Simulation summary

We ran PBE on a (101̄0)-oriented surface of TiMoN₂ in P3̄m1 (9.8 Å film) and found that its density of electronic states g(E) within roughly 0.2 eV on either side of the Fermi level is 0.469 states/eV per atom.
We ran PBE on a (101̄0)-oriented surface of NiAs-type SnCu in P6₃/mmc (7.3 Å film) (remark: doubtful) and found that its density of electronic states g(E) within roughly 0.2 eV on either side of the Fermi level is 0.515 states/eV per atom.
We ran r²SCAN+rVV10 on a two-dimensional crystal of palladium diarsenide in I4/mmm (5 layers) (remark: doubtful) and found that its density of electronic states g(E) within roughly 0.2 eV on either side of the Fermi level is 0.400 states/eV per atom.
We ran PBEsol on a (101̄1)-oriented surface of metallic silver in R3̄m (9.8 Å film) and found that its density of electronic states g(E) within roughly 0.2 eV on either side of the Fermi level is 0.281 states/eV per atom.
We ran PBEsol on a (101̄0)-oriented surface of 211 MAX phase Nb₂AlC (5.4 Å film) (remark: doubtful) and found that its density of electronic states g(E) within roughly 0.2 eV on either side of the Fermi level is 0.549 states/eV per atom.
We ran optB88-vdW on a (1 1 1)-oriented surface of cubic titanium(II) hydride (7.7 Å film) and found that its density of electronic states g(E) within roughly 0.2 eV on either side of the Fermi level is 0.757 states/eV per atom.
We ran PBEsol on the (100) surface of TiSi in Cmmm (3.6 Å film) and found that its density of electronic states g(E) within roughly 0.2 eV on either side of the Fermi level is 1.274 states/eV per atom.
We ran PBE+D3(BJ) on a (0 1 0)-oriented surface of AgAl₃ in C2/m (5.9 Å film) and found that its density of electronic states g(E) within roughly 0.2 eV on either side of the Fermi level is 0.607 states/eV per atom.
We ran PBE+D3(BJ) on a two-dimensional crystal of BiTaSe₄ in Cm (1 layer) and found that its density of electronic states g(E) within roughly 0.2 eV on either side of the Fermi level is 0.272 states/eV per atom.
We ran LDA on a (0001) slab of RuIr (about 9 Å thick ({0001} on the underlying hexagonal axes), with Ag for the outermost Ir) (remark: doubtful: the average over energy may be far from the value at the Fermi level itself, and can even change the other way) and found that its density of electronic states g(E) within roughly 0.2 eV on either side of the Fermi level is 0.882 states/eV per atom.
When a (0 0 1)-oriented surface of Ta₃Ge₄Si₂ in C222 (13.3 Å film) is calculated with PBEsol, the density of electronic states g(E) within roughly 0.2 eV on either side of the Fermi level is 0.659 states/eV per atom.
When a (1 1 0)-oriented surface of ZrTiN₂ in P4/mmm (4.4 Å film) is calculated with LDA (VWN), the density of electronic states g(E) within roughly 0.2 eV on either side of the Fermi level is 0.538 states/eV per atom.
We ran PBEsol on a (112̄0)-oriented surface of Au₂Ag in P3̄m1 (5.8 Å film) (remark: doubtful) and found that its density of electronic states g(E) within roughly 0.2 eV on either side of the Fermi level is 0.413 states/eV per atom.
We ran LDA (VWN) on a (0 0 1)-oriented surface of B1 indium mononitride (4.7 Å film) (remark: doubtful) and found that its density of electronic states g(E) within roughly 0.2 eV on either side of the Fermi level is 0.117 states/eV per atom.
When TiPtSi₂ in Pmn2₁ is calculated with PBE, the density of electronic states g(E) within roughly 0.2 eV on either side of the Fermi level is 0.425 states/eV per atom.
We ran PBEsol on beta-gold monoselenide in C2/m and found that its density of electronic states g(E) within roughly 0.2 eV on either side of the Fermi level is 0.166 states/eV per atom and its mean magnitude of the group velocity on the Fermi surface is 5.181 10⁵ m/s.
When a (1 0 0)-oriented surface of WMo₂ in Fmmm (6.3 Å film) is calculated with r²SCAN, the density of electronic states g(E) within roughly 0.2 eV on either side of the Fermi level is 1.077 states/eV per atom.
We ran RPBE on a (001) slab of manganese monophosphide (about 9 Å thick) and found that its density of electronic states g(E) within roughly 0.2 eV on either side of the Fermi level is 0.616 states/eV per atom, its spin polarization P close to the Fermi level is -40.72 % and its largest single-site spin moment (m_max) is 2.442 μB.
When Pt2Mo-type VNi2 in Immm is calculated with PBE, the density of electronic states g(E) within roughly 0.2 eV on either side of the Fermi level is 0.895 states/eV per atom and the mean magnitude of the group velocity on the Fermi surface is 3.346 10⁵ m/s.
When a (101̄0)-oriented surface of WAl₅ in P6₃22 (4.2 Å film) is calculated with revPBE, the density of electronic states g(E) within roughly 0.2 eV on either side of the Fermi level is 0.707 states/eV per atom.
When a (112̄0)-oriented surface of TaPbS₂ in P6₃/mmc (4.9 Å film) is calculated with PBE (remark: doubtful), the density of electronic states g(E) within roughly 0.2 eV on either side of the Fermi level is 0.363 states/eV per atom.
We ran PBEsol on a (1 1 0)-oriented surface of SrCu₂N₂ in P2/m (7.5 Å film) and found that its density of electronic states g(E) within roughly 0.2 eV on either side of the Fermi level is 0.669 states/eV per atom.
When a (001) slab of rhodium monogermanide (about 10 Å thick, with As for the outermost Ge) is calculated with PBEsol+SOC, the density of electronic states g(E) within roughly 0.2 eV on either side of the Fermi level is 0.533 states/eV per atom.
When a (112̄0) slab of yttrium diboride (about 12 Å thick, with Hf for the outermost Y) is calculated with r²SCAN, the density of electronic states g(E) within roughly 0.2 eV on either side of the Fermi level is 0.432 states/eV per atom.